First-principles data

nitrogen substituting for oxygen in amorphous indium gallium oxide with In:Ga = 1:5 | HSE06 (remark: a learned potential made the glass; not checked against measurements, and a related check on crystals missed; a single hole may be bound too weakly) | standard deviation of the effective correlation energy (U) among sites: 0.54 eV